At the HSEsol+SOC level, Br4Cl2Rb2Te (I4/m) shows a mean electron mass of 0.49 electron masses.

At the DFT (r2SCAN) level, As4Ga4InP (R3m) shows a mean electron mass of 0.05 electron masses.

According to hybrid DFT (HSE06), AgKLiO4V (I-4) has a mean electron mass of 1.03 electron masses.

According to hybrid DFT (HSE06), NaNbRhIn (F-43m) (remark: doubtful) has a mean electron mass of 0.22 electron masses.

According to HSE12, AlLaNb2O8 (P2) (remark: doubtful) has a mean electron mass of 3.71 electron masses.

At the GLLB-SC level, m-gallium telluride shows a mean electron mass of 0.24 electron masses.

At the r2SCAN+rVV10 level, F12NiV2 (P-1) (remark: doubtful) shows a mean electron mass of 6.67 electron masses.

According to DFT (r2SCAN), Al2SnTe (I-42d) (remark: doubtful) has a mean electron mass of 0.33 electron masses.